With r2SCAN+rVV10 with HSE06 band edges, we obtain for cubic HfO₂(111) on hexagonal GaN(0001)B, coincidence cell 3 a valence offset (film less substrate) of -0.708 eV and a conduction offset (film less substrate) of 1.52 eV. When the interface of GaN with HfO2 is measured, the valence band offset is 0.3 eV (in size) and the conduction band offset is 1 eV (HfO2's edge is the higher, plasma-enhanced ALD film, in situ XPS/UPS).
With r2SCAN+rVV10, we obtain for C2/c LuNbO4(22-1) on Fm-3m HfO2(111) a work of separation of 2.67 J/m², a shortest distance across of 1.93 Å and an interface dipole of -0.348 eV.
Calculations on amorphous Ta0.8Ba0.2O2.2 on GaN with r²SCAN (remark: a learned potential made the glass) yield an insulator density of 6.72 g/cm³ and an insulator's optical permittivity of 3.69.
Calculations on Au(111) on a NbRuSb(110) substrate with r2SCAN+rVV10 with HSE06 band edges (remark: this method failed a lab check: a barrier's change between two metals on one substrate) yield an electron barrier of 0.418 eV and a hole barrier of 0.575 eV.